| compound | space group | theory | result |
|---|---|---|---|
| I8 Li6 Ti1 | R-3m | r2SCAN+U+rVV10 | average QTAIM charge of Li 0.91 e; average QTAIM charge of Ti 1.37 e; average QTAIM charge of I -0.85 e |
| Au2 Cu1 Zn1 | P4/mmm | r²SCAN | average QTAIM charge of Cu 0.36 e; average QTAIM charge of Au -0.50 e; average QTAIM charge of Zn 0.65 e |
| B2 Ca1 La1 Ni2 Pt6 | Cmmm | r²SCAN | average QTAIM charge of Ca 1.47 e; average QTAIM charge of La 1.71 e; average QTAIM charge of Ni 0.12 e; average QTAIM charge of Pt -0.66 e; average QTAIM charge of B 0.27 e |
| Cs8H5F3 | R-3m | r2SCAN+rVV10 | average QTAIM charge of Cs 0.81 e; average QTAIM charge of H -0.76 e; average QTAIM charge of F -0.89 e |
| B7 Co1 Sc3 | Cmcm | r²SCAN | average QTAIM charge of Sc 1.57 e; average QTAIM charge of Co 0.21 e; average QTAIM charge of B -0.70 e |
| ordered CaIrGa0.5Al1.5 | Cm | r²SCAN | average QTAIM charge of Ca 1.39 e; average QTAIM charge of Ir -3.54 e; average QTAIM charge of Ga -0.05 e; average QTAIM charge of Al 1.45 e |
| F5 Rb1 U1 | P21/c | r2SCAN+U | average QTAIM charge of Rb 0.93 e; average QTAIM charge of U 2.91 e; average QTAIM charge of F -0.77 e |
| Na2 Pb3 S6 Th1 | C2/m | r2SCAN+rVV10 | average QTAIM charge of Na 0.86 e; average QTAIM charge of Pb 1.07 e; average QTAIM charge of Th 2.33 e; average QTAIM charge of S -1.21 e |
| Co2 Rh1 S4 | Imma | r²SCAN | average QTAIM charge of Co 0.85 e; average QTAIM charge of Rh 0.62 e; average QTAIM charge of S -0.58 e |
| Ba2Pt2Ag | Immm | r²SCAN | average QTAIM charge of Ba 1.23 e; average QTAIM charge of Pt -1.06 e; average QTAIM charge of Ag -0.32 e |
| Bi1 Ca4 N1 Sb1 | I4mm | r2SCAN+rVV10 | average QTAIM charge of Ca 1.39 e; average QTAIM charge of Bi -1.76 e; average QTAIM charge of Sb -1.88 e; average QTAIM charge of N -1.92 e |
| Cl8 Sr3 Tl2 | C2/m | r2SCAN+rVV10 | average QTAIM charge of Tl 0.78 e; average QTAIM charge of Sr 1.62 e; average QTAIM charge of Cl -0.80 e |
| Ac1 Rb1 Te3 Zn1 | P21/m | r2SCAN+rVV10 | average QTAIM charge of Rb 0.81 e; average QTAIM charge of Zn 0.56 e; average QTAIM charge of Ac 1.90 e; average QTAIM charge of Te -1.09 e |
| Mo6 Nb1 V2 | P-1 | r²SCAN | average QTAIM charge of Nb 0.36 e; average QTAIM charge of V 0.54 e; average QTAIM charge of Mo -0.24 e |
| Ag1 Te4 Ti2 | P-1 | r2SCAN+rVV10 | average QTAIM charge of Ag 0.22 e; average QTAIM charge of Ti 1.45 e; average QTAIM charge of Te -0.78 e |
| La4 Ru2 Zn3 | C2/m | r²SCAN | average QTAIM charge of La 1.00 e; average QTAIM charge of Ru -1.16 e; average QTAIM charge of Zn -0.56 e |